PBEsol at r2SCAN's lattice gives N on O's site next to Si on Al's site in alpha-Al2O3 (R-3c) (charge -2, C1 symmetry, local vibrational mode: the only one, shared by the defect's N and Si) (remark: its lab check passed, but had no case like this) a harmonic frequency of 974 cm^-1.
HSE06 ΔSCF on r2SCAN+rVV10 geometries predicts that a C atom (bonded to 3 F and C; one of 2 alike) of intact adsorbed hexafluoroacetylacetone (enol) on clean m-HfO2(-111) (adsorbate coverage of 0.76 per nm²) (remark: not checked against measurements; at best metastable, as a reacted form is lower) has a core-level C 1s binding-energy shift relative to C bonded to 3 F and C in gaseous Hhfac, a mean over 2 such atoms of -1.32 eV.
r2SCAN with semicore states gives an O atom (bonded to 3 In and 1 Zn at 2.08 to 2.36 Å) in a-In–Ga–Zn–O with cation ratio In:Ga:Zn = 3:2:1 (defect-free, melt-quenched sample 5) (remark: such values missed their lab check; a learned potential made the glass) a C_Q (e²qQ/h) of ¹⁷O of 3.57 MHz.
hybrid DFT (HSE06) gives interstitial Co in GaAlSb2 (P-4m2) (an ordered alloy) (remark: this charge state isn't settled) a closest cobalt–aluminum distance, charge state +1 of 2.62 Å.
DFT (LDA) predicts that wurtzite GaN with In on 16.7% of the cation sites ((0001) film at 0% biaxial strain, one quasi-random Ga40In8N48 cell, uniform polarization reversal through the layered hexagonal structure) (remark: not checked against measurements) has a barrier height for polarization switching of 554.5 meV per formula unit, a relative energy of the reversed state (initial state = 0, dopants not redistributed) of 0.1 meV per formula unit and a half of the polarisation reversal 2P_s along the c-axis of 131.3 μC/cm².
detailed balance with unit sticking on rev-vdW-DF2 gives AlH2F* on Al-terminated NiAl(100) (remark: this method missed its lab check on binding energies) a log10(kd/s⁻¹) for desorption at 200 °C of -10.0, a log10(kd/s⁻¹) for desorption at 300 °C of -5.3 and a log10(kd/s⁻¹) for desorption at 400 °C of -2.1.
binary-encounter-Bethe (BEB) theory on G0W0 levels//ωB97X-D3(BJ) gives gaseous BCl(NEt2) (name: chloro(diethylamido)boron) (remark: not checked against measurements) a total EI cross section (10 eV) of 0.275 Å², a total EI cross section (12 eV) of 0.763 Å², a total EI cross section (15 eV) of 2.55 Å², a total EI cross section (20 eV) of 6.87 Å², a total EI cross section (30 eV) of 13.2 Å² and a total EI cross section (50 eV) of 18.2 Å².
LAK on r2SCAN geometries gives an O atom (bonded to 3 In and 1 Ga at 1.89 to 2.36 Å) in amorphous In-Ga mixed oxide with a molar In-to-Ga ratio of 3:1 (defect-free, melt-quenched sample 8) (remark: such values missed their lab check; a learned potential made the glass) a C_Q (e²qQ/h) of ¹⁷O of -2.11 MHz.
DFT (PBEsol) predicts that the band of the C-C stretch of CH3 bonded to C (mixed with the N-C stretch of CH2 bonded to C and N; the 3rd highest in wavenumber of 3 such; one mode per cell) at the reacting site after the step Hf(NEtMe)4 → Hf(NEtMe)3* + NEtMe* on bare Ge(100), with buckled dimers (p(2×2)) (1.3 nm² cell) (remark: not checked against measurements; another conformer than in r2SCAN+rVV10; the product may have lower forms) has an IR intensity per cell with the field normal to the surface of 14 km/mol.
HSE06 on r2SCAN geometries predicts that an O atom (bonded to 3 Ga and 1 Zn; 3.53 Å from the defect) at an O vacancy (charge +2; the missing O was bonded to 2 Ga and 2 Zn; nearest metals Ga at 2.2 Å, Ga at 2.4 Å, Zn at 2.5 Å, Zn at 2.8 Å and Ga at 3.4 Å) in amorphous Ga-Zn mixed oxide with a molar Ga-to-Zn ratio of 5:1 (remark: such values missed their lab check; a learned potential made the glass) has a C_Q (e²qQ/h) of ¹⁷O of 2.42 MHz.
r2SCAN on r2SCAN+rVV10 geometries predicts that a vacuum-separated ZrO2 (010) slab containing 6 cation layers and constructed from the monoclinic structure (space group P21/c) (double-sided H2O adsorption, 2 per side per 27 Å² cell) (remark: not checked against measurements; sensitive to the arrangement of H) has an absolute vacuum-level difference between the two surfaces of 0.00 eV.
DLPNO-CCSD(T)/CBS//B3LYP-D4 plus ωB97M-V/SMD solvation gives aqueous-phase Si–F hydrolysis of Si(OH)3-F by H2O (extra explicit H2O: 4, medium: pure water, mechanism: associative) (remark: this method missed its lab check) a ΔG‡ at 25 °C (maximum rise in G from the reactants or any prior minimum) of 88.7 kJ/mol and a log10 of the per-bond transition state theory rate in s⁻¹ at 25 °C in pure H2O of -2.7.
ωB97M-V/C-PCM//B3LYP-D4 gives the aqueous oxidation of the Ge-Se bond of GeH2(OH)-SeGeH3 (a cluster model of GeSe) by H2O2 (3 further explicit waters, etchant at 1 mol/L, multistep oxidation) (remark: this method missed its lab check; probably too high, as this functional overestimates saddles with a long O-O bond) a relative Gibbs energy of transition state 1 with respect to the separated reactants, Se-O bond forming, O-O bond breaking and 2 H transfers, at 25 °C of 142.2 kJ/mol.
RPBE//rev-vdW-DF2 predicts that the reaction NiCp(NO)* → Ni(Cp)* + NO* on Ni-terminated δ-Ni2Si(100) (axes b < a < c) precovered with 3.8 Cl per nm² (A = 1.05 nm²) (remark: the layer rearranges into a higher form than its reference, and a lower one may exist) has an energy of the activated complex relative to the reactant in the gas phase of -0.05 eV and a ΔETS relative to the clean surface (gas-phase reference for both) of 0.84 eV.
DFT (r2SCAN) gives a Zn atom (neighbours O at 1.95, 1.97 and 2.04 Å; H at 1.61 Å; nearest metal Zn at 2.80 Å; 1.61 Å from the defect) at an O vacancy holding two H (charge 0; as two H on metals; the missing O was bonded to 1 In and 2 Zn; nearest metals Zn at 1.9 Å, In at 2.1 Å, Zn at 2.1 Å, Zn at 2.8 Å and Zn at 3.0 Å) in amorphous In-Ga-Zn oxide (In:Ga:Zn = 5:1:6) (remark: not checked against measurements; a learned potential made the glass; includes a lasting rearrangement of the glass; with the core hole its sign may differ) an initial-state Zn 1s core-level shift (CLS) from the mean Zn binding energy in the defect-free film of 0.48 eV and an initial-state ΔBE(Zn 1s) vs. the same atom without the defect of 0.71 eV.
r2SCAN on r2SCAN+rVV10 geometries predicts that a surface O atom (bonded to H and 2 La, and to Ta of the adsorbate; donating an H bond to O; level with the adsorbate-free surface's top heavy atom) beside the adsorbed product of the step O-H* + Ta(NtBu)(NEt2)3 → O-Ta(NtBu)(NEt2)2* + HNEt2 on hexagonal La2O3(0001) hydroxylated to 10.0 OH groups/nm² (adsorbate coverage of 0.83 per nm²) (remark: one of several forms of this termination; the surface is metastable, as it has a lower form; the product may have lower forms) has a ground-state partial charge on O from Bader analysis of -1.34 e.
r2SCAN+rVV10 predicts that the band of the twist of SiH2 bonded to two O (mixed with the bend of OH bonded to two Zn; one mode per cell) at the reacting site after the step O-H* + O-SiH2(NHtBu)* → (O)2SiH2* + tBuNH2 (earlier: SiH2(NHtBu)2 binds at O-H and loses NHtBu as tBuNH2) on InGaZnO4 (amorphous, surface OH: 6.9 nm⁻²) (simulation cell of 1.2 nm²) (remark: one small patch, and a learned potential made the glass; the product may have lower forms) has a relative weight of the specified vibration in the band of 54 %.
ωB97X-D3(BJ) gives the HfI4 + GeH4 → HfHI3 + GeH3I TS (ligand exchange, gas phase) (S = 0 pathway) a magnitude of the imaginary vibrational frequency of 180 cm^-1, a r(Hf–Ge) for the extra bond linking the two reactants of 2.87 Å, a Mayer bond order of the extra hafnium–germanium bond connecting the two reactant fragments of 0.36, a r(Hf–H) for the extra bond linking the two reactants of 2.28 Å, a Mayer bond order of the extra hafnium–hydrogen bond connecting the two reactant fragments of 0.18 and a sum of Hirshfeld charges on the atoms of the first reactant of -0.10 e.
DD-PBE0 on HSE06 geometries predicts that a calcium–calcium defect pair (Ca_Ga–Ca_Ga) in alpha-gallium nitride (charge -1, spin 1/2, about Cs symmetry, nucleus: Ca with 5 N at 2.20 to 2.93 Å, part of the defect, 2.29 Å from the atom with the most spin) has a calcium-43 NQCC of -4.16 MHz and a Voronoi spin population of the atom of 0.012 electrons.
DFT (r2SCAN) gives an O atom (bonded to 3 Ga; 3.03 Å from the defect) at an O vacancy holding one H (charge +1; as H on metal; the missing O was bonded to 1 Ga and 3 Zn; nearest metals Ga at 1.8 Å, Zn at 2.1 Å, Zn at 2.6 Å, Zn at 2.8 Å and Ga at 3.2 Å) in amorphous Ga-Zn mixed oxide with a molar Ga-to-Zn ratio of 1:5 (remark: not checked against measurements; a learned potential made the glass; without the cell's charged background, about 0.2 eV higher per unit of positive charge; with the core hole its sign may differ) an initial-state O 1s core-level shift (CLS) from the mean O binding energy in the defect-free film of 0.41 eV and an initial-state ΔBE(O 1s) vs. the same atom without the defect of 0.12 eV.
ωB97M-V/SMD//B3LYP-D4 gives TS2 (Si–Ge bond cleavage, SiGe model cluster Si(GeH3)(OH)2-GeH3, aqueous F⁻ etchant) (6 further explicit waters, etchant at 1 mol/L, associative path; at this point: Si-Ge breaks) a Wiberg bond order (WBO) of the silicon–germanium bond to the leaving group of 0.34, a q_IAO(central Si) of 1.48 e and an IAO atomic charge on the departing Ge atom of -0.26 e.
ωB97M-V/C-PCM//B3LYP-D4 gives the NH3-promoted aqueous-phase hydrolysis of the Ti-O linkage in the Ti(OH)3-OTi(OH)3 cluster representing TiO2 (1 M etchant, +3 explicit H2O, hydrolytic cleavage) (remark: this method missed its lab check; includes the metal's uptake of water; the metal may hold too few waters; forms with a further bridge, which can be much lower, were left out) a ΔG‡ (Ti–O cleavage, 25 °C, vs. separated reactants) of 18.7 kJ/mol.
r2SCAN-D4//ωB97X-D3(BJ) gives the gas-phase reaction Ti(CH3O)Cl3 + CH3OH → Ti(CH3O)2Cl2 + HCl (remark: the same calculation in ωB97M-V missed its lab check on activation energies) a H(TS) − H(separated reactants) at 298 K on the singlet (S = 0) surface of 5.2 kJ/mol.
DFT (PBEsol) gives IrAl (CsCl prototype), Σ5 (310)[001] symmetric tilt GB, Ni on Al site (solute concentration at the boundary of 1 atom/0.85 nm²) (remark: not checked against measurements) a segregation energy at the most stable site, relative to a substitutional site in bulk IrAl (negative = favorable segregation) of -0.28 eV.
HSE06 (partly with r2SCAN force constants) + T-matrix and Boltzmann transport gives platinum in an interstitial position (Pt_i) in zincblende indium phosphide (F-43m) (charge q = 0, n_def = 1×10²⁰ cm⁻³) (remark: the same calculation in r2SCAN missed its lab check; from a small supercell, whose images affect the defect strongly; rough, as an atom is too loosely held to be harmonic) an avg. phonon-defect scattering rate (ΔIFC only, f = 0.5 THz) of 0.37 ns⁻¹, an avg. phonon-defect scattering rate (ΔIFC only, f = 1 THz) of 69 ns⁻¹, an avg. phonon-defect scattering rate (ΔIFC only, f = 1.5 THz) of 96 ns⁻¹, an avg. phonon-defect scattering rate (ΔIFC only, f = 2 THz) of 75 ns⁻¹ and an avg. phonon-defect scattering rate (ΔIFC only, f = 3 THz) of 62 ns⁻¹.
HISS gives Ge on Si's site next to interstitial H in β-Si3N4 (P63/m) (net spin 0 μB at charge +1 and 1 μB at charge 0) (remark: it has rearranged away from the named sites; one charge is never the lowest (negative U); one vibration describes it poorly; such barriers missed their lab check, and real ones can be far lower) a classical hole trapping barrier from configuration-coordinate potential energy curves, defect charge 0 before capture of 0.52 eV.
HISS predicts that nitrogen on the oxygen site near the interface of a-HfO2 on a-InGaZn4O7 (4-coordinated site (all Hf) in amorphous HfO2, 5.5 Å away from interface 2) (remark: one site in one model; includes a wider rearrangement of the stack; not converged with the cell's size; the same calculation in HSE06 missed its lab check) has a +5/+4 trap level above the valence band edge of amorphous InGaZn4O7 of 2.71 eV and a +4/-1 trap level above the valence band edge of amorphous InGaZn4O7 of 2.87 eV.
RPBE ΔSCF on r2SCAN+rVV10 geometries gives a C atom (in C8H20N2Si; bonded to N and 3 C; C-N 1.49 Å, C-C 1.53 Å) of reacted SiH2(NHtBu)2 (split into C8H20N2Si (on Ir) and 2 × H (on Ir)) on adsorbate-free Ir(111) (adsorbate coverage of 0.63 per nm²) (remark: its lab check passed, but had no case like this; other products may be lower; a charge-transfer final state, so the main line may lie higher) a C 1s core-level binding energy (CLBE, Fermi-level reference, aligned to one measured peak) of 285.75 eV.
DFT (r2SCAN) gives a nitrogen–gallium defect pair (N_O–Ga_Si) in alpha-quartz silica (P3221) (lowest-energy configuration for each charge state) (remark: not checked against measurements) a relaxation volume ΔV_rel of the -1 charge state, Fermi energy at the valence band edge of 12.1 Å3 and a V_rel (q = -1, EF = CBM) of -2.8 Å3.
r2SCAN-D4/SMD//B3LYP-D4 with 12 explicit outer waters predicts that the aqueous equilibrium [Pb(C2H4NO2)(H2O)3]⁺ ⇌ [Pb(C2H4NO2)(OH)(H2O)] + H2O + H⁺ (ligand, in any protonation state: glycinate) (remark: the same calculation in ωB97M-V/SMD missed its lab check; the method's mean absolute error on like measurements is 2.6 log units) has a pK_a at 25 °C of 3.0.
HSE06 ΔSCF on r2SCAN geometries predicts that Sc on Hf's site in HfSiO4 (I41/amd) (charge -1, atom: O with 1 Si at 1.61 Å, 1 Sc at 2.13 Å and 1 Hf at 2.21 Å, 2.1 Å from the defect) (remark: such values missed their lab check) has an O 1s core-level shift relative to the perfect crystal of -0.68 eV.
G0W0@ωB97X-D3(BJ)//ωB97X-D3(BJ) gives gaseous MgF2 (name: magnesium difluoride) (remark: not checked against measurements) a binding energy of the occupied level numbered 2 from the HOMO, degenerate sets counted once of 14.3 eV, a binding energy of the occupied level numbered 3 from the HOMO, degenerate sets counted once of 14.9 eV and a binding energy of the occupied level numbered 4 from the HOMO, degenerate sets counted once of 34.8 eV.